Calculated properties

compound, space group, method, formation energy from the elements [eV atom⁻¹], measured
Cs2PdSb2, Cmcm, r2SCAN+rVV10, -0.62, -
Ca4FeO5, "I4/mmm, #139", r2SCAN+U, -2.89, -
rubidium thiocyanate, "Cm, #8", r2SCAN, -0.50, "RbSCN (Pbcm): formation enthalpy = -226 kJ/mol, or -0.586 eV/atom (298 K)"
LiNdS2, "R-3m, #166", r2SCAN, -2.04, -
Bi3Cs7Sb6Tl2, "R3m, #160", r2SCAN+rVV10, -0.46, -
B4O12Si3, "Cm, #8", r2SCAN, -2.73, -
Bi4Sm2Zn, "P-4m2, #115", r2SCAN+rVV10, -0.66, -
LiTlF2, C2/c, PBE, -2.30, -
AlNb3O6, "C2/m, #12", r2SCAN, -2.58, -
TiAsSe, P4/nmm, r2SCAN+rVV10, -0.88, -
cobalt phosphosulfide, "P21/c, #14", r2SCAN, -0.43, -
Ag3Cd2Fe3S8, "Cc, #9", r2SCAN+rVV10, -0.46, -